{"formula": "orthorhombic TaWMo2", "sg": "Imm2, No. 44", "case": "(010)-oriented surface, t_film = 4.5 Å", "xc": "DFT-HSE06", "remark": "doubtful: it includes the strain energy of another functional's geometry", "surface formation energy [J m⁻²]": 3.27}
{"formula": "CaLaSe2", "sg": "I41/amd", "xc": "DFT-HSE06", "density of states within about 0.4 eV of the Fermi energy [states/eV per atom]": 0.309}